We ran r2SCAN + SOC on holes in CsBF4 (space group Pnma) (remark: The holes are so heavy that they may hop rather than move in bands, which the calculation assumes) and found that its thermopower S with 1e+18 carriers/cm³ at 600 K is 892 μV/K, its thermopower S with 1e+19 carriers/cm³ at 600 K is 693 μV/K, its thermopower S with 1e+20 carriers/cm³ at 600 K is 495 μV/K and its thermopower S with 1e+21 carriers/cm³ at 600 K is 296 μV/K.
When conduction electrons in Au₂O(SeO₃)₂ (space group Pba2, No. 32) is calculated with r2SCAN + SOC, the thermopower S with 1e+18 carriers/cm³ at 600 K is -614 μV/K, the thermopower S with 1e+19 carriers/cm³ at 600 K is -417 μV/K, the thermopower S with 1e+20 carriers/cm³ at 600 K is -228 μV/K and the thermopower S with 1e+21 carriers/cm³ at 600 K is -86 μV/K.